{"formula": "ZnEt2 adsorbed on bare α-Al2O3(0001)", "case": "coverage 0.73 per nm², intact", "xc": "r2SCAN+rVV10", "remark": "at best metastable, as a reacted form is lower in r2SCAN+rVV10", "shortest bond from adsorbate Zn to surface Al [Å]": 2.71, "shortest bond from adsorbate C to surface Al [Å]": 2.13, "shortest bond from adsorbate Zn to surface O [Å]": 1.95, "largest change in Zn-C bond length on adsorption [Å]": 0.246, "largest change in C-H bond length on adsorption [Å]": 0.023}